DFT results

PtZnO2 in P4/nmm, -1.5% biaxial strain in the (001) plane by HSE06@PBE → computed band gap 2.31 eV